Simulation summary

Q: What does r²SCAN+rVV10 give for a surface O atom (bonded to 3 Zr, and to Si of the adsorbate; 1.1 Å below the adsorbate-free surface's top heavy atom) beside intact adsorbed SiH4 on hydroxylated (-111) face of monoclinic-phase ZrO2 bearing 4.5 bridging OH groups per square nanometer (adsorbed at a surface density of 0.75 × 10¹⁴ per cm²) (remark: a bond of the surface opens)?
A: The minimum O–Zr bond length is 2.20 Å, the longest O–Zr bond length is 2.28 Å and the distance from surface O to the bonded Si atom of the adsorbate is 1.81 Å.